{"compound": "HfZrCS", "space_group": "R3m", "system": "neutral S interstitial, 28-atom cell", "method": "r2SCAN+SOC", "average DOS within approximately ±0.4 eV of the Fermi level [states/eV per atom]": 0.197}
{"compound": "Fe3Pt2Ni3", "space_group": "P4mm", "method": "GGA-PBEsol", "average DOS within approximately ±0.4 eV of the Fermi level [states/eV per atom]": 1.018, "DOS spin polarization near EF [%]": -36.55, "largest local magnetic moment (spin contribution) [Bohr magnetons]": 2.887}
{"compound": "NdOs₄P₁₂", "space_group": "No. 204", "system": "Fe replacing Os, 1 of 8 replaced", "method": "HSE", "average DOS within approximately ±0.4 eV of the Fermi level [states/eV per atom]": 0.237, "DOS spin polarization near EF [%]": -0.26, "net magnetic moment of the simulation cell (spin only) [Bohr magnetons]": 6.371, "largest local magnetic moment (spin contribution) [Bohr magnetons]": 3.058}
{"compound": "ordered Ta₁.₅Nb₀.₅V₃Si₃", "space_group": "No. 38", "system": "W replacing Ta (next to 5 Si, 2 Ta and 8 V), 1 of 6 replaced", "method": "GGA-PBEsol", "average DOS within approximately ±0.4 eV of the Fermi level [states/eV per atom]": 0.734}
{"compound": "Hf₄Ru₇Si₆", "space_group": "No. 229", "method": "LAK", "average DOS within approximately ±0.4 eV of the Fermi level [states/eV per atom]": 0.501}
{"compound": "Ag4CuAl3", "space_group": "P2/m", "method": "OFR2", "average DOS within approximately ±0.4 eV of the Fermi level [states/eV per atom]": 0.260}
{"compound": "Sr2Au3ZnGa4", "space_group": "P-4m2", "method": "TM", "average DOS within approximately ±0.4 eV of the Fermi level [states/eV per atom]": 0.454}
{"compound": "MgSc3Ir2", "space_group": "P4/mmm", "method": "optB88-vdW", "average DOS within approximately ±0.4 eV of the Fermi level [states/eV per atom]": 0.579}
{"compound": "FeSi2", "space_group": "P4/mmm", "system": "Al substituting for Si, 1 in 36", "method": "r²SCAN", "average DOS within approximately ±0.4 eV of the Fermi level [states/eV per atom]": 0.347}
{"compound": "Sr₂NiGe", "space_group": "No. 160", "system": "Zn replacing Ge, 1 of 7 replaced", "method": "r²SCAN", "average DOS within approximately ±0.4 eV of the Fermi level [states/eV per atom]": 0.796}
{"compound": "NbW₃S₇Se", "space_group": "No. 8", "system": "As replacing S (site 4 of 7), 1 of 14 replaced", "method": "r2SCAN+D3(BJ)", "average DOS within approximately ±0.4 eV of the Fermi level [states/eV per atom]": 0.280}
{"compound": "TiIrAl₅", "space_group": "No. 123", "system": "Ag replacing Ir, 1 of 4 replaced", "method": "r2SCAN-L", "average DOS within approximately ±0.4 eV of the Fermi level [states/eV per atom]": 0.455}
{"compound": "Ca₄Al₃Si", "space_group": "No. 25", "system": "neutral H at an interstitial site, 32-atom supercell", "method": "AM05", "average DOS within approximately ±0.4 eV of the Fermi level [states/eV per atom]": 0.582}
{"compound": "RhCo₂Al₃", "space_group": "No. 123", "method": "r²SCAN", "average DOS within approximately ±0.4 eV of the Fermi level [states/eV per atom]": 0.301, "DOS spin polarization near EF [%]": 38.09, "largest local magnetic moment (spin contribution) [Bohr magnetons]": 0.445}
{"compound": "CaRh₂Ge₂", "space_group": "No. 129", "system": "neutral Rh vacancy (5-fold site), 30-atom supercell", "method": "r²SCAN", "average DOS within approximately ±0.4 eV of the Fermi level [states/eV per atom]": 0.415}
{"compound": "Sr₅BiAs₂", "space_group": "No. 140", "system": "neutral Sr vacancy (3-fold site), 32-atom supercell", "method": "HISS", "average DOS within approximately ±0.4 eV of the Fermi level [states/eV per atom]": 0.218}
{"compound": "Sr₃Ga₈", "space_group": "No. 12", "system": "Si replacing Ga (site 2 of 4), 1 of 24 replaced", "method": "GGA-PBEsol", "average DOS within approximately ±0.4 eV of the Fermi level [states/eV per atom]": 0.359}
{"compound": "MoReS₂Te₂", "space_group": "No. 44", "system": "neutral S-on-Re antisite, 24-atom supercell", "method": "GGA-PBEsol", "average DOS within approximately ±0.4 eV of the Fermi level [states/eV per atom]": 0.406}
{"compound": "InGaAsSb", "space_group": "P4mm", "system": "Ge substituting for As, 1 in 8", "method": "r²SCAN", "average DOS within approximately ±0.4 eV of the Fermi level [states/eV per atom]": 0.351}
{"compound": "CaCuIn4", "space_group": "P21/m", "system": "neutral In-on-Cu antisite, 24-atom cell", "method": "r²SCAN", "average DOS within approximately ±0.4 eV of the Fermi level [states/eV per atom]": 0.316}
{"compound": "Ta₄NbMo₃", "space_group": "No. 47", "system": "neutral He at an interstitial site, 32-atom supercell", "method": "BEEF-vdW", "average DOS within approximately ±0.4 eV of the Fermi level [states/eV per atom]": 0.863}
{"compound": "rock-salt ScP", "space_group": "Fm-3m", "system": "S substituting for P, 1 in 27", "method": "DFT-LDA", "average DOS within approximately ±0.4 eV of the Fermi level [states/eV per atom]": 0.149}
{"compound": "Ti₂TaMoCo₈", "space_group": "No. 25", "system": "Zr replacing Ti (next to 12 Co, 2 Ta and 2 Ti), 1 of 4 replaced", "method": "v2-sregTM", "average DOS within approximately ±0.4 eV of the Fermi level [states/eV per atom]": 1.388, "DOS spin polarization near EF [%]": -18.19, "largest local magnetic moment (spin contribution) [Bohr magnetons]": 0.608}
{"compound": "Mg8HfZr3Pb4", "space_group": "I4/mmm", "method": "DFT-LDA", "average DOS within approximately ±0.4 eV of the Fermi level [states/eV per atom]": 0.510}
{"compound": "TaW₃N₄", "space_group": "No. 187", "system": "S replacing N (next to 3 Ta and 3 W), 1 of 16 replaced", "method": "GGA-PBEsol", "average DOS within approximately ±0.4 eV of the Fermi level [states/eV per atom]": 0.436}
{"compound": "Ti₂Ni", "space_group": "No. 227", "system": "As replacing Ni, 1 of 8 replaced", "method": "r2SCAN+rVV10", "average DOS within approximately ±0.4 eV of the Fermi level [states/eV per atom]": 1.175}
{"compound": "Ta₃Mn", "space_group": "No. 223", "system": "neutral Mn-on-Ta antisite, 32-atom supercell", "method": "HSE", "average DOS within approximately ±0.4 eV of the Fermi level [states/eV per atom]": 0.710}
{"compound": "Mg₂Ga", "space_group": "No. 194", "method": "HSE", "average DOS within approximately ±0.4 eV of the Fermi level [states/eV per atom]": 0.357}
{"compound": "TiMo₂NbTe₈", "space_group": "No. 25", "method": "r2SCAN+rVV10", "average DOS within approximately ±0.4 eV of the Fermi level [states/eV per atom]": 0.582}
{"compound": "Sr₂MgIn₃Al₄", "space_group": "No. 115", "system": "Ga replacing Al (site 1 of 3), 1 of 16 replaced", "method": "r²SCAN", "average DOS within approximately ±0.4 eV of the Fermi level [states/eV per atom]": 0.245}
{"compound": "TiCu₂", "space_group": "No. 63", "system": "(100) slab, 11.8 Å thick", "method": "r²SCAN", "average DOS within approximately ±0.4 eV of the Fermi level [states/eV per atom]": 0.903}
{"compound": "AgIn₃Sn₂S₈", "space_group": "No. 160", "system": "Br replacing S (next to 1 Ag, 2 In and 1 Sn), 1 of 16 replaced", "method": "DFT-LDA", "average DOS within approximately ±0.4 eV of the Fermi level [states/eV per atom]": 0.087}